Simulation summary

With ωB97M-V/SMD//B3LYP-D4 with no outer waters, we obtain for [Ta(O₂)(OH)₃(H₂O)₂](aq) (distorted pentagonal bipyramidal, singlet, ligand bound by 2 O; ligand, in any protonation state: peroxide) a lowest Wiberg bond order from Ta to the ligand's O of 0.73, a highest Wiberg bond order from Ta to the ligand's O of 0.76, a minimum tantalum–hydroxide Wiberg bond index of 0.79, a Ta–OH Wiberg bond order (highest value) of 0.84, a minimum tantalum–water Wiberg bond index of 0.28 and a maximum Ta–OH₂ Wiberg bond index of 0.29.
Calculations on the aqueous [Ta(O₂)₂(OH)₃]²⁻ ion (distorted pentagonal bipyramidal, singlet, ligand bound by 4 O; ligand, in any protonation state: peroxide) with ωB97M-V/SMD//B3LYP-D4 with no outer waters yield a lowest Wiberg bond order from Ta to the ligand's O of 0.58, a highest Wiberg bond order from Ta to the ligand's O of 0.67, a minimum tantalum–hydroxide Wiberg bond index of 0.60 and a Ta–OH Wiberg bond order (highest value) of 0.73.